DFT results

compound; space group; functional; result
NbMoAs2; P3m1; DFT-PBEsol; "lowest optical phonon frequency at Γ (imaginary shown as negative) 107.0 cm⁻¹; e-ph resistivity at room temperature (I ∥ ab) 42.46 uOhm cm; phonon-induced electrical resistivity in the c direction at room temperature 41.48 uOhm cm; electron-phonon coupling parameter 0.453; electron mean free path (EMFP) at room temperature 4.099 nm"
MgZn2WN4; I-42m; DFT-PBEsol; "lowest optical phonon frequency at Γ (imaginary shown as negative) 150.5 cm⁻¹; average high-frequency dielectric constant 6.456; static refractive index n(0) averaged over directions 2.541; refractive index difference ne − no 0.186"